First-principles data

Task: estimate the DFT (r2SCAN) result for Pt7In3 [#12] (uniaxially strained by -0.8% along [010]).
Answer: maximum distance from In to its first-shell neighbors 3.118 Å and average Poisson strain 0.328 %